Simulation summary

When tetragonal RbCaCl3 (I4/mcm, #140) is calculated with r²SCAN+rVV10, the Rb 4p orbital occupancy per atom is 6.0, the Rb 4p-band center vs. VBM (occupied states) is -8.34 eV, the Cl 3p orbital occupancy per atom is 5.8 and the Cl 3p-band center vs. VBM (occupied states) is -0.89 eV. We ran r²SCAN on orthorhombic MgTi2Pt3 (Cmmm, #65) and found that its Ti 3d orbital occupancy per atom is 2.9, its DOS-weighted average of E − E_F over occupied Ti 3d states is -2.43 eV, its Pt 5d orbital occupancy per atom is 9.0 and its DOS-weighted average of E − E_F over occupied Pt 5d states is -4.18 eV. We ran r²SCAN on cubic Ca3AsN and found that its As 4s orbital occupancy per atom is 1.8, its As 4s-band center vs. VBM (occupied states) is -9.83 eV, its As 4p orbital occupancy per atom is 4.9, its As 4p-band center vs. VBM (occupied states) is -1.80 eV, its N 2p orbital occupancy per atom is 5.0 and its N 2p-band center vs. VBM (occupied states) is -1.60 eV. We ran r²SCAN on rhombohedral Ta5Ga2C3 (R-3m, #166) and found that its C 2p orbital occupancy per atom is 3.3 and its DOS-weighted average of E − E_F over occupied C 2p states is -5.24 eV. When monoclinic AgCr2S4 (C2/m, #12) is calculated with r²SCAN, the Ag 4d orbital occupancy per atom is 9.7, the DOS-weighted average of E − E_F over occupied Ag 4d states is -3.64 eV, the Cr 3d orbital occupancy per atom is 4.7, the DOS-weighted average of E − E_F over occupied Cr 3d states is -2.22 eV, the S 3p orbital occupancy per atom is 4.6 and the DOS-weighted average of E − E_F over occupied S 3p states is -3.07 eV. When TaCo4Al3 (I4/mmm) is calculated with r²SCAN, the Ta 5d orbital occupancy per atom is 4.1, the DOS-weighted average of E − E_F over occupied Ta 5d states is -3.27 eV, the Co 3d orbital occupancy per atom is 8.0, the DOS-weighted average of E − E_F over occupied Co 3d states is -2.02 eV, the Al 3p orbital occupancy per atom is 2.4 and the DOS-weighted average of E − E_F over occupied Al 3p states is -4.00 eV. When orthorhombic Ti3Nb3Ge4 (Amm2, #38) is calculated with r²SCAN, the Ge 4p orbital occupancy per atom is 3.0 and the DOS-weighted average of E − E_F over occupied Ge 4p states is -3.61 eV. We ran r²SCAN on orthorhombic La3Cu2Al2 (Immm, #71) and found that its La 5d orbital occupancy per atom is 2.3, its DOS-weighted average of E − E_F over occupied La 5d states is -1.71 eV, its La 4f orbital occupancy per atom is 0.1, its DOS-weighted average of E − E_F over occupied La 4f states is -1.17 eV, its Cu 3d orbital occupancy per atom is 9.7 and its DOS-weighted average of E − E_F over occupied Cu 3d states is -3.03 eV. When tetragonal Ni2RhPt9 (P4/mmm, #123) is calculated with r²SCAN, the Ni 3d orbital occupancy per atom is 8.7, the DOS-weighted average of E − E_F over occupied Ni 3d states is -2.10 eV, the Rh 4d orbital occupancy per atom is 8.2, the DOS-weighted average of E − E_F over occupied Rh 4d states is -2.72 eV, the Pt 5d orbital occupancy per atom is 8.9 and the DOS-weighted average of E − E_F over occupied Pt 5d states is -3.64 eV. We ran r²SCAN on rhombohedral Ce5Cm3N8 (R-3m, #166) and found that its Cm 5f orbital occupancy per atom is 7.1, its mean energy of the occupied curium 5f states measured from E_F is -2.99 eV, its N 2p orbital occupancy per atom is 3.9 and its DOS-weighted average of E − E_F over occupied N 2p states is -2.94 eV. We ran r²SCAN on monoclinic Ba2AuGa2 (C2/c, #15) and found that its Ba 5p orbital occupancy per atom is 6.0, its DOS-weighted average of E − E_F over occupied Ba 5p states is -14.11 eV, its Au 5d orbital occupancy per atom is 9.7, its DOS-weighted average of E − E_F over occupied Au 5d states is -4.61 eV, its Ga 4s orbital occupancy per atom is 1.4 and its DOS-weighted average of E − E_F over occupied Ga 4s states is -5.92 eV. When triclinic Mn7Fe(PO4)12 (P1, #1) is calculated with r²SCAN+U, the O 2p orbital occupancy per atom is 4.9 and the DOS-weighted average of E − E_F over occupied O 2p states is -2.95 eV. When monoclinic La3Ni2Ga4 (C2/m, #12) is calculated with r²SCAN, the Ga 4s orbital occupancy per atom is 1.1, the DOS-weighted average of E − E_F over occupied Ga 4s states is -6.15 eV, the Ga 4p orbital occupancy per atom is 2.2 and the DOS-weighted average of E − E_F over occupied Ga 4p states is -2.05 eV. When tetragonal URhIn5 (P4/mmm, #123) is calculated with r²SCAN, the U 6d orbital occupancy per atom is 3.0, the DOS-weighted average of E − E_F over occupied U 6d states is -2.77 eV, the U 5f orbital occupancy per atom is 3.0, the DOS-weighted average of E − E_F over occupied U 5f states is -0.90 eV, the Rh 4d orbital occupancy per atom is 8.4 and the DOS-weighted average of E − E_F over occupied Rh 4d states is -2.54 eV. When Sr2MnPd3Sb4 (P-4m2) is calculated with r²SCAN, the Mn 3d orbital occupancy per atom is 5.5, the DOS-weighted average of E − E_F over occupied Mn 3d states is -3.44 eV, the Pd 4d orbital occupancy per atom is 9.4, the DOS-weighted average of E − E_F over occupied Pd 4d states is -3.24 eV, the Sb 5s orbital occupancy per atom is 1.7 and the DOS-weighted average of E − E_F over occupied Sb 5s states is -9.62 eV. We ran r²SCAN on orthorhombic NiRuZnGa (Pmmm, #47) and found that its Ni 3d orbital occupancy per atom is 9.0, its DOS-weighted average of E − E_F over occupied Ni 3d states is -1.48 eV, its Ru 4d orbital occupancy per atom is 7.7, its DOS-weighted average of E − E_F over occupied Ru 4d states is -2.19 eV, its Zn 3d orbital occupancy per atom is 9.9 and its DOS-weighted average of E − E_F over occupied Zn 3d states is -7.13 eV.